First-principles data

According to r2SCAN+rVV10, Ca3Rh2Bi3 [Cmcm] has a V/N of 25.1 Å^3/atom.